crystal, space group, system, method, result
RhZrP, Pnma, "Fe-for-Rh substitution, site fraction 1/8", r2SCAN, a 6.491 Å; b 3.793 Å; length of lattice vector c 7.366 Å; average distance from the impurity site to the 12 nearest atoms 2.723 Å; relative variation of the volume per atom -1.127 %
AgAu5, Amm2, "neutral H interstitial defect, 36-atom supercell", HSE06, electronic DOS in a window of about ±0.4 eV centered on the Fermi energy 0.240 states/eV per atom
Y3Mg5, Cmmm, "Li-for-Mg substitution (site 3 of 3), site fraction 1/20", r2SCAN, a 7.666 Å; b 10.57 Å; length of lattice vector c 5.215 Å; average distance from the impurity site to the 14 nearest atoms 3.459 Å; relative variation of the volume per atom -0.299 %
Ti2LaBaO6, P4/mmm, "Hf-for-Ba substitution, site fraction 1/4", TASK, electronic DOS in a window of about ±0.4 eV centered on the Fermi energy 0.376 states/eV per atom
AgMg3Ba2, R-3m, -, LDA, electronic DOS in a window of about ±0.4 eV centered on the Fermi energy 0.884 states/eV per atom
IrLi2Cl6, R-3, -, LDA, electronic DOS in a window of about ±0.4 eV centered on the Fermi energy 0.664 states/eV per atom; largest local magnetic moment (spin contribution) 0.000 μB
Rb2CaZn2S4, C2/m, "neutral Rb interstitial, 36-atom cell", optPBE-vdW, calculated width of the largest electronic gap close to E_F 2.427 eV; calculated gap between the highest occupied and lowest unoccupied levels 0.000 eV
TaHf2ScC4, P2/m, -, HSE06, electronic DOS in a window of about ±0.4 eV centered on the Fermi energy 0.105 states/eV per atom